crystal; system; method; remark; mean Pt–Pt back-bond ICOHP before modification (intact bonds, lifted surface Pt bonded to 4 added O) [eV]; average ICOHP of the intact back bonds to Pt after modification, for a lifted surface Pt atom bonded to 4 added O [eV]
O-covered Pt(111) at a coverage of 15.0 O atoms/nm², starting from the clean surface; 0.80 nm² cell; r2SCAN+rVV10; "a rebuilt layer, which a real surface needn't reach; from a provisional projection; r2SCAN+rVV10's magnetism here may be an artefact"; -1.17; -0.24